- CH3C(CH3)NH adsorbed on the Al-terminated Ni2Al3(10-11) surface: rev-vdW-DF2 change in zero-point vibrational energy (ZPVE) upon adsorption 0.02 eV, net adsorbate charge (Bader partitioning of the electron density) -1.56 e, work-function difference between the surface with and without the adsorbate, one adsorbate per 1.21 nm² -0.22 eV, largest harmonic frequency of the adsorbed species 3253 1/cm